DFT results

DFT-r2SCAN predicts that NaAgAs2S4 (P1) has an energy of formation of -0.4 eV per atom.